First-principles data

α-cristobalite SiO2(101) with 4.9 single silanols per nm², reaction O-ZrCl(OH)2* + H2O → O-Zr(OH)3* + HCl (co-reactant's ligand exchange; following O-H* + ZrCl4 → O-ZrCl3* + HCl and then O-ZrCl3* + H2O → O-ZrCl2(OH)* + HCl and then O-ZrCl2(OH)* + H2O → O-ZrCl(OH)2* + HCl; the grafted Zr is bonded to one O and one OH of the surface), 1.63 nm² cell
functional: rev-vdW-DF2//r²SCAN+rVV10
remark: not checked against measurements
reactant adsorption energy (negative if bound): -0.68 eV
final-state energy with the by-product desorbed, referenced to the isolated reactants: 0.35 eV
energy of the adsorbed products relative to the separated reactants, prior to desorption: -0.02 eV
energy required to desorb the gaseous product: 0.36 eV